Simulation summary

rhombohedral Al3In2As3P2 (No. 160), at 3 GPa
functional: r2SCAN+rVV10
calculated band-gap energy: 1.69 eV

rhombohedral Ga3RuCaLi (No. 160), +1.5% biaxial strain in the (0001) plane
functional: HISS+SOC
calculated band-gap energy: 0.00 eV